{"formula": "Fe_6 on clean Si(100)-p(2×2) with buckled dimers", "case": "lowest-energy isomer identified, without surface reaction", "xc": "HSE06+D3(BJ)//r2SCAN+rVV10", "remark": "the same calculation in r2SCAN+rVV10 missed its lab check; an atom lies within the surface; the lowest form lies wholly beneath the top layer; the intact adatom is only metastable; another search's cluster is lower in this method; a larger cell may hold a lower, longer shape; the program warned about an electronic state; its magnetic state differs between methods; the flat form isn't level", "binding energy per atom against isolated adatoms (positive if bound) [eV]": 0.13}